First-principles data

At the PET-OMat-S (machine-learned potential) level, a neutral vacant Pt site (next to 2 Ge and 10 Pt) in Pt7Ge [Fm-3m, cubic] (32-atom cell, Ge-rich growth conditions) shows a formation energy of 0.4 eV.

According to DFT (r2SCAN), a neutral vacant Zn site in ordered Mg0.5Cd0.25Zn0.25O [P4/mmm, tetragonal] (relative to the pure elements, supercell of 32 atoms) has a formation energy of 3.8 eV.

At the hybrid DFT (HSE06) level, a neutral vacant W site (4-fold site) in YAgW2O8 [C2/m, monoclinic] (relative to the pure elements, supercell of 24 atoms) shows a formation energy of 17.0 eV.

At the HSE06+D3(BJ) level, a neutral S-on-Te antisite in Hf3S5Te [P31m] (54-atom cell, from the pure elements) (remark: doubtful: it includes the strain energy of another functional's geometry) shows a formation energy of -1.3 eV.